- LiBiHfZrO6 (F-43m), at 9 GPa: PBEsol calculated band gap 1.09 eV
- SiC (P63/mmc): GFN1-xTB (tight binding) calculated smallest direct gap 4.149 eV; vs measured: SiC (cubic, F-43m): smallest direct gap 6.0 eV (300 K)
- tetragonal InLiO2: rSCAN electron band mass 0.31 m0
- W3TeO12 (Amm2): PBEsol (remark: doubtful) electron band mass 0.49 m0